Simulation summary

When hafnium replacing aluminum (site 2 of 2) in SrAl4O7 [C2/c] (1 out of 8) is calculated with LDA (remark: doubtful: the moment doesn't fit the electron count, so bands are partly filled on this k-mesh), the computed widest gap near the Fermi level is 2.833 eV and the computed gap between filled and empty levels is 0.000 eV. Measurements on SrAl4O7 (C2/c) find an optical gap of 5.11 eV (powder, doped with 15% Dy3+, combustion synthesis, UV absorption).
We ran HSE06 on Sn4P7N [R3] and found that its computed band gap is 0.0 eV.
When the FeRhCoGa(110) surface [F-43m] (6.2 Å thin film) is calculated with HSE06, the computed band gap is 0.0 eV.
When Zr8C4O3 [C2/m] is calculated with r²SCAN+D3(BJ)-ATM, the density of states within about 0.4 eV of the Fermi level is 0.332 states/eV per atom.
When the ZnMoO4(001) surface [P2/c] (4.9 Å thin film) is calculated with HSEsol (remark: doubtful: it includes the strain energy of another functional's geometry), the surface energy is 0.5 J/m².
We ran sX-LDA on the (001) surface of Sr2SiF8 [C2/m] (8.7 Å film) and found that its computed smallest direct gap is 7.691 eV.
When the ZrPd2Cu(100) surface [I4/mmm] (3.9 Å thin film) is calculated with r²SCAN+rVV10 (remark: doubtful), the density of states within about 0.2 eV of the Fermi level is 1.010 states/eV per atom.
We ran rVV10+U on Cs2UBr6 [Fm-3m] and found that its net magnetic moment is 0.2 μB per atom.
When the K2BaCd2Te4(010) surface [C2/m] (4.6 Å thin film) is calculated with HISS, the electron affinity is 2.4 eV.
We ran WC on a neutral indium monovacancy (12-fold site) in Ag4CuIn [Cm] (36-atom supercell) and found that its density of states within about 0.4 eV of the Fermi level is 0.286 states/eV per atom.
When cadmium replacing indium in DyCu4In [F-43m] (1 out of 4) is calculated with PBEsol, the density of states within about 0.4 eV of the Fermi level is 1.184 states/eV per atom, the spin polarisation near the Fermi level is -72.76 %, the net spin moment of the cell is 19.48 μB and the largest spin moment on one atom is 4.749 μB.
We ran LDA on the RuIrO4(110) surface [I4_1md] (4.5 Å thin film) (remark: doubtful: it includes the strain energy of another functional's geometry) and found that its surface energy is 2.5 J/m².
We ran PBEsol on antimony replacing tellurium in Ba2SeTe [R-3m] (1 out of 7) and found that its net spin moment of the cell is 1 μB and its largest spin moment on one atom is 0.514 μB.
We ran HISS on the ZrAg4(001) surface [Immm] (14.5 Å thin film) and found that its computed band gap is 0.0 eV.
We ran HSE06 on the fluorite-type PtAl2(311) surface (7.1 Å thin film) and found that its computed band gap is 0.0 eV. Experimentally, bulk PtAl2 (Fm-3m) has a band gap of 0 eV (a metal, no gap).
When neutral carbon on the zinc site in Nb4AuZnC2 [P-6m2] (32-atom supercell) is calculated with r²SCAN, the mean outward shift of the defect site's first shell of neighbours is -0.085 Å and the largest shift of a host atom is 0.213 Å.
We ran PBEsol on the (100) surface of Ga5As4Sb [I-4] (13.6 Å film) and found that its electron affinity is 3.9 eV.
When CsIBr2 [R-3m] is calculated with vdW-DF3-opt1, the elastic Debye temperature is 123.4 K.
When a neutral Mg vacancy in MgRh2Si [P4/mmm] (32-atom cell) is calculated with r²SCAN (remark: doubtful: the result may have an error that comes from the set-up or the analysis), the mean outward shift of the defect site's first shell of neighbours is -0.011 Å.
When a film, in (111) orientation, of DyAl3 (~7 Å thick) is calculated with LDA (remark: doubtful), the net magnetic moment is 1.2 μB per atom.
We ran r²SCAN+SOC on the BaCoF6(11-20) surface [R-3m] (3.6 Å thin film) and found that its net magnetic moment is 0.6 μB per atom.
We ran PBEsol on fluorine replacing oxygen in PbFCl-type EuOCl [P4/nmm] (1 out of 8) and found that its substitution energy is -2.3 eV.
We ran LDA on the Li2O(010) surface [Pnma] (9.3 Å thin film) (remark: doubtful: it includes the strain energy of another functional's geometry) and found that its surface energy is 1.0 J/m².
When W2RuIr4Cu [P3m1] is calculated with r²SCAN, the lattice constant a is 2.747 Å, the lattice constant c is 17.46 Å, the density is 18.93 g/cm³, the mean distance to the nearest neighbour is 2.677 Å and the shortest distance between two atoms is 2.644 Å.
When Ta4B7P [Cmmm] (dopants on nearby sites) is calculated with HISS (remark: doubtful: it includes the strain energy of another functional's geometry), the interaction energy of the pair (negative for attraction) is -0.346 eV.
When the Sc2AlNbO7(010) surface [Cm] (13.3 Å thin film) is calculated with vdW-DF3-opt1, the ionization potential is 6.5 eV.
We ran r²SCAN+rVV10 on the Ir2Co(001) surface [C2/m] (12.0 Å thin film) (remark: doubtful: it includes the strain energy of another functional's geometry) and found that its surface energy is 3.3 J/m².
We ran PBEsol on a film, in (110) orientation, of AgCu3 (t_film ≈ 8 Å, surface ∥ parent {100}_cubic, outermost Ag → Rh) and found that its work function is 4.8 eV.
We ran vdW-DF3-opt1 on LiAl3Cu12 [Im-3m] (remark: doubtful: it includes the strain energy of another functional's geometry) and found that its energy of mixing from LiCu3 and AlCu3 in the Pm-3m structure is -10.81 meV/atom.
We ran GAM on CoAg2Cu3 [P-3m1] and found that its net magnetic moment is 0.3 μB per atom.
When gallium replacing germanium in HfGeO4 [P-42_1m] (1 out of 4) is calculated with rev-vdW-DF2 (remark: doubtful: it includes the strain energy of another functional's geometry), the substitution energy is 0.7 eV.
We ran PBEsol+SOC on the (100) surface of YbMn2Ge2 [I4/mmm] (3.9 Å film) (remark: 4f moments left out) and found that its density of states within about 0.2 eV of the Fermi level is 0.706 states/eV per atom, its largest spin moment on one atom is 2.924 μB and its largest orbital moment on one atom, in size is 0.002 μB.